* wurtzite-structure GaN with 8.33% of its cation sites occupied by B, film orientation (0001), -2% biaxial strain, Ga44B4N48 simulation cell, one quasi-random structure: r2SCAN+rVV10 volume per cation site 20.89 Å³, c/a ratio 1.680, mean internal parameter u 0.3723, mean in-plane stress (positive if tensile) -10.2 GPa
* polar orthorhombic (Pca21) ZrO2 with Y on 12.5% of the cation sites and F on 6.25% of the anion sites, zero pressure, single Zr28Y4O60F4 SQS realization, lowest switching path found with all atoms free to move independently, 32 f.u.: r2SCAN+rVV10 volume per cation site (at the transition state) 34.71 Å³, calculated band gap (at the transition state) 4.50 eV
* polar orthorhombic (Pca21) ZrO2 with Sc on 6.25% of the cation sites and compensating vacancies on 1.56% of the O sites, (111) film at -1% biaxial strain, one quasi-random Zr30Sc2O63 cell: r2SCAN+rVV10 volume per cation site 33.52 Å³, mean polar displacement of the anions from their fluorite sites 0.279 Å, mean in-plane stress (positive if tensile) -3.7 GPa
* polar Pca2₁ ZrO2 with cation-site fractions of 12.5% Y and 12.5% Ta, zero pressure, single Zr24Y4Ta4O64 SQS realization, lowest switching path found with all atoms free to move independently, 32 f.u.: r2SCAN+rVV10 volume per cation site (at the transition state) 34.42 Å³, calculated band gap (at the transition state) 4.23 eV
* polar orthorhombic HfO2 (space group 29) with cation-site Ca at 3.12% and compensating O vacancies on 1.56% of the O sublattice, (001) epitaxial film, biaxial strain of -2%, alloy modelled by one Hf31CaO63 SQS, spatially uniform switching where the spacer layers turn polar and the polar layers turn into spacers: r2SCAN+rVV10 volume per cation site (at the transition state) 32.36 Å³, calculated band gap (at the transition state) 4.43 eV
* polar orthorhombic ZrO2 (space group 29) with cation-site Al at 6.25% and compensating O vacancies on 1.56% of the O sublattice, film orientation (001), -1% biaxial strain, single quasi-random Zr30Al2O63 supercell, lowest unconstrained path located for switching 32 formula units: r2SCAN+rVV10 volume per cation site (at the transition state) 33.26 Å³, calculated band gap (at the transition state) 4.08 eV
* polar orthorhombic HfO2 (space group 29) with cation-site Ba at 3.12% and compensating O vacancies on 1.56% of the O sublattice, film orientation (001), -3% biaxial strain, single quasi-random Hf31BaO63 supercell, lowest unconstrained path located for switching 32 formula units: r2SCAN+rVV10 volume per cation site (at the transition state) 32.38 Å³, calculated band gap (at the transition state) 4.66 eV
* wurtzite GaN alloyed with Mg and Si at 8.33% and 8.33% of the cation sites, respectively, fully relaxed Ga40Mg4Si4N48 supercell, one special quasi-random structure: r2SCAN+rVV10 volume per cation site 22.44 Å³, c/a ratio 1.628, mean internal parameter u 0.3772
* wurtzite GaN alloyed with Zn and Hf at 8.33% and 8.33% of the cation sites, respectively, film orientation (0001), 0% biaxial strain, Ga40Zn4Hf4N48 simulation cell, one quasi-random structure: r2SCAN+rVV10 volume per cation site 23.30 Å³, c/a ratio 1.612, mean internal parameter u 0.3798, mean in-plane stress (positive if tensile) 0.0 GPa
* HfO2, polar orthorhombic phase (Pca21), (101) film, εxx = εyy = -3%: r2SCAN+rVV10 volume per cation site 31.99 Å³, mean polar displacement of the anions from their fluorite sites 0.304 Å, mean in-plane stress (positive if tensile) -13.6 GPa
* polar Pca2₁ HfO2 with cation-site fractions of 6.25% Al and 6.25% Nb, zero pressure, single Hf28Al2Nb2O64 SQS realization, lowest switching path found with all atoms free to move independently, 32 f.u.: r2SCAN+rVV10 volume per cation site (at the transition state) 33.09 Å³, calculated band gap (at the transition state) 3.68 eV
* Hf0.5Zr0.5O2:Ce (Pca2₁, Ce on 9.38% of cation sites), σ = 0, Zr15Hf14Ce3O64 SQS (one configuration), homogeneous P reversal through P4_2/nmc: r2SCAN+rVV10 volume per cation site (at the transition state) 34.24 Å³, calculated band gap (at the transition state) 2.51 eV
* tetragonal Hf0.5Zr0.5O2:Ga,V (P42/nmc, 9.38% Ga and 9.38% V relative to all cations), fully relaxed Hf13Zr13Ga3V3O64 supercell, one special quasi-random structure: r2SCAN+rVV10 (remark: the tetragonal cell is distorted, and is tetragonal only on average) volume per cation site 33.30 Å³
* t-phase ZrO2 (space group P42/nmc) with 6.25 cation% Ce, εxx = εyy = -1% referred to the polar phase's (001) plane, this phase's own lowest-energy orientation, one SQS realization, Zr30Ce2O64: r2SCAN+rVV10 volume per cation site 33.76 Å³, mean in-plane stress (positive if tensile) -2.6 GPa
* polar orthorhombic Hf0.5Zr0.5O2 (space group 29) with cation-site Ga at 6.25% and compensating O vacancies on 1.56% of the O sublattice, εxx = εyy = -1% referred to the polar phase's (111) plane, this phase's own lowest-energy orientation, one SQS realization, Hf15Zr15Ga2O63: r2SCAN+rVV10 volume per cation site 32.99 Å³, mean in-plane stress (positive if tensile) -3.7 GPa
* wurtzite AlN alloyed with Be and Hf at 4.17% and 4.17% of the cation sites, respectively, zero pressure, single Al44Be2Hf2N48 SQS realization, lowest switching path found with all atoms free to move independently, 48 f.u.: r2SCAN+rVV10 volume per cation site (at the transition state) 21.25 Å³, c/a ratio (at the transition state) 1.602, calculated band gap (at the transition state) 4.00 eV
* wurtzite GaN alloyed with Ca and Hf at 25% and 25% of the cation sites, respectively, stress-free, one Ga24Ca12Hf12N48 SQS, homogeneous ferroelectric reversal along the path through the layered-hexagonal nonpolar reference: r2SCAN+rVV10 volume per cation site (at the transition state) 26.22 Å³, c/a ratio (at the transition state) 1.298, calculated band gap (at the transition state) 1.59 eV
* polar orthorhombic Hf0.5Zr0.5O2 (space group 29) with cation-site Zn at 3.12% and compensating O vacancies on 1.56% of the O sublattice, film orientation (111), -2% biaxial strain, Zr16Hf15ZnO63 simulation cell, one quasi-random structure: r2SCAN+rVV10 volume per cation site 32.81 Å³, mean polar displacement of the anions from their fluorite sites 0.284 Å, mean in-plane stress (positive if tensile) -7.7 GPa
* wurtzite-structure Ga0.75Sc0.25N with 12.5% of its cation sites occupied by Gd, stress-free, one Ga30Sc12Gd6N48 SQS, homogeneous ferroelectric reversal along the path through the layered-hexagonal nonpolar reference: r2SCAN+rVV10 (remark: 4f levels left out) volume per cation site (at the transition state) 24.78 Å³, c/a ratio (at the transition state) 1.331, calculated band gap (at the transition state) 1.73 eV
* non-polar orthorhombic (Pbcn) Hf0.5Zr0.5O2 with Be on 3.12% of the cation sites and compensating vacancies on 1.56% of the O sites, stress-free, one quasi-random Zr16Hf15BeO63 cell: r2SCAN+rVV10 volume per cation site 36.33 Å³
* wurtzite AlN alloyed with Ca and Ge at 12.5% and 12.5% of the cation sites, respectively, fully relaxed Al36Ca6Ge6N48 supercell, one special quasi-random structure: r2SCAN+rVV10 volume per cation site 22.42 Å³, c/a ratio 1.596, mean internal parameter u 0.3826
* La-substituted wurtzite AlN (16.7% of all cation sites) with neighboring c-plane cation layers filled one by one, no applied stress or strain, modeled with an Al40La8N48 cell: r2SCAN+rVV10 volume per cation site 23.78 Å³, c/a ratio 1.642, mean internal parameter u 0.3787
* La-doped ferroelectric orthorhombic ZrO2 (Pca2_1, 12.5% of cation sites) with charge-compensating vacancies on 3.12% of the O sites and the dopants successively filling adjacent cation planes perpendicular to the a axis, crossing pathway (O through the cation planes, via Pbcm), uniform ferroelectric switching in a Zr28La4O62 supercell at zero stress: r2SCAN+rVV10 (remark: a more distorted form of the stress-free polar phase is lower; includes an atom's hop to another site) volume per cation site (at the transition state) 34.76 Å³, calculated band gap (at the transition state) 3.55 eV
* wurtzite AlN with Ca on 8.33% of the cation sites and V on 4.17% of the cation sites, stress-free, one quasi-random Al42Ca4V2N48 cell, uniform polarization reversal through the layered hexagonal structure: r2SCAN+rVV10 volume per cation site (at the transition state) 20.56 Å³, c/a ratio (at the transition state) 1.286, calculated band gap (at the transition state) 0.78 eV